wurtzite AlN (P63mc), C on Al's site, charge +1, no free-carrier scattering, 1e20 defects/cm³; HSE06 (partly with r2SCAN force constants) + T-matrix and Boltzmann transport (remark: the same calculation in r2SCAN missed its lab check on dopants that give free carriers; the defect's scattering is probably a little low); in-plane (⊥ c) lattice thermal conductivity at 300 K 247 W/(m·K); κph(300 K) along c 225 W/(m·K)
uncovered (111) face of aluminum, Cl atom (bonded to Ti, and to Al of the surface; one of 2 alike) of intact adsorbed TiCl4, adsorption density 0.91 nm⁻²; RPBE ΔSCF on r2SCAN+rVV10 geometries (remark: its lab check passed, but had no case like this); binding energy Eb of the chlorine 2p3/2 level with respect to the Fermi energy after calibration to one experimental line 198.82 eV
additional Cl atom in a-WN, in one cell, at the highest saddle of the easiest endless path, with nearby atoms W 2.18, N 2.28, W 2.41, W 2.68 Å away, without zero-point energy; DFT-r2SCAN (remark: not checked against measurements; a most stable site has a host atom moved to another place, and a lower one may have been missed; for H in metallic glasses such barriers are mostly above the measured ones; a learned potential made the glass); diffusivity activation energy (Ea) 4.73 eV
InP (F4̄3m, no. 216), under uniaxial compression along [110], all other stress components relaxed; DFT-r2SCAN; change in volume when compressed to 12% strain -6.6 %